DFT results

amorphous InGaZnO4 of low density (4.75 g/cm³), 13 O atoms (those within 4 Å of the defect) at an O vacancy holding one H (charge +1; as H on metal; the missing O was bonded to 1 In, 1 Ga and 2 Zn; nearest metals Zn at 1.7 Å, Zn at 1.9 Å, Ga at 2.2 Å, In at 2.5 Å and Zn at 3.1 Å)
functional: r2SCAN
remark: not checked against measurements; a learned potential made the glass; without the cell's charged background, about 0.2 eV higher per unit of positive charge
mean initial-state chemical shift in O 1s binding energy with respect to the same sites in the defect-free host: 0.09 eV